We ran PET-OMat-S (machine-learned potential) on ordered In0.2Sc0.8N in R-3m and found that its shear modulus (Hill average) is 124.4 GPa, its Young's modulus (Hill average) is 305.3 GPa, its elastic constant C11 is 376.7 GPa, its elastic constant C12 is 100.3 GPa, its elastic constant C13 is 88.23 GPa and its elastic constant C33 is 372.0 GPa.